Computed values

Compound, Symmetry, Theory, Calculated E_g [eV]
tetragonal MoSnBiO6, #102, hybrid DFT (HSE06), 1.7